Computed values

crystal; symmetry; theory; result
orthorhombic La4AsP2N; Cmcm; r²SCAN+rVV10; "number of electrons in occupied 4p states per As atom 4.0; occupied As 4p band center relative to the valence band maximum -1.27 eV; number of electrons in occupied 3p states per P atom 3.8; occupied P 3p band center relative to the valence band maximum -1.74 eV; number of electrons in occupied 2p states per N atom 3.8; occupied N 2p band center relative to the valence band maximum -1.90 eV"
BiO2; Pnna; r2SCAN; "Pugh's ratio B/G 2.58; compressional wave velocity 3.86 km s⁻¹; v_t 1.95 km s⁻¹; average acoustic velocity 2.19 km s⁻¹; Debye temperature 264 K; minimum lattice thermal conductivity 0.71 W m-1 K-1"